Simulation summary

At the HSE06 on r2SCAN geometries level, an O atom (bonded to 1 In, 1 Ga and 2 Zn at 2.03 to 2.12 Å) in amorphous form of InGaZnO4 (quenched structure 2, no defects) (remark: such values missed their lab check; a learned potential made the glass) shows a C_Q (e²qQ/h) of ¹⁷O of -2.09 MHz.